Computed values

Q: What does DFT (PBEsol) give for CdMg2Se4Zn (C2/m, No. 12) (remark: doubtful)?
A: The directional harmonic mean hole mass ⟨1/m_h*⟩⁻¹ is 0.589 m_e.

Q: What does r2SCAN+D3(BJ) give for AlN4Sc2Y (I4/mmm, No. 139)?
A: The directional harmonic mean hole mass ⟨1/m_h*⟩⁻¹ is 0.394 m_e, the isotropic shear modulus μ (Hill approximation) is 148.2 GPa, the E_Hill is 359.2 GPa, the elastic constant C11 is 363.0 GPa and the elastic constant C12 is 95.67 GPa.

Task: estimate the DFT (PBEsol) result for Cs2Ca2Cl3Br3 (Pmm2) (remark: doubtful).
Answer: directional harmonic mean hole mass ⟨1/m_h*⟩⁻¹ 1.335 m_e

Q: What does DFT (r2SCAN) give for Al3LuO6 (R3, No. 146)?
A: The directional harmonic mean hole mass ⟨1/m_h*⟩⁻¹ is 2.471 m_e.

Task: estimate the PBE+D3 result for GeSi5N8 (I-4) (remark: doubtful).
Answer: directional harmonic mean hole mass ⟨1/m_h*⟩⁻¹ 1.335 m_e

Q: What does DFT (PBEsol) give for C2O6Sn (C2, No. 5) (+2.25% shear strain between [001] and [010])?
A: The directional harmonic mean hole mass ⟨1/m_h*⟩⁻¹ is 2.048 m_e, the strain energy E_s is 0.227 meV/atom and the τ_shear is 0.332 GPa.

Task: estimate the DFT (PBEsol) result for Al4MnTe8Zn (C2, No. 5).
Answer: directional harmonic mean hole mass ⟨1/m_h*⟩⁻¹ 0.309 m_e and largest on-site spin moment 4.091 μB

Q: What does GLLB-SC give for BaHf2O6Sr (P4/mmm, No. 123) (+2% uniaxial strain along [001]) (remark: doubtful)?
A: The directional harmonic mean hole mass ⟨1/m_h*⟩⁻¹ is 1.521 m_e.